According to HSE06, TaMnFeGe (F-43m) has a theoretical least direct gap of 1.98 eV, a theoretical band gap with spin-orbit coupling of 1.20 eV and a theoretical least direct gap with spin-orbit coupling of 1.89 eV.